V2GeSi3 in C2 by PET-OMat-S (machine-learned potential) -> ΔH$_f$ -0.38 eV/atom
VReS4 in No. 187 by LDA -> ΔH$_f$ -0.90 eV/atom